Calculated properties

DFT (r2SCAN) predicts that YAl<sub>3</sub>O<sub>6</sub> [R-3, #148] has a density of 4.212 g/cm³, a mean distance to the nearest neighbour of 1.904 Å, a lattice constant a of 5.148 Å, a lattice constant c of 13.70 Å and a mean distance from Al to its 6 nearest neighbours of 1.948 Å.
DFT (r2SCAN) predicts that Ba<sub>3</sub>Pt<sub>2</sub>AuAs<sub>3</sub> [R32, #155] has a density of 8.484 g/cm³, a mean distance to the nearest neighbour of 2.819 Å, a lattice constant a of 7.605 Å, a lattice constant c of 14.35 Å, a mean distance from Au to its 3 nearest neighbours of 2.611 Å and a mean distance from Pt to its 3 nearest neighbours of 2.498 Å.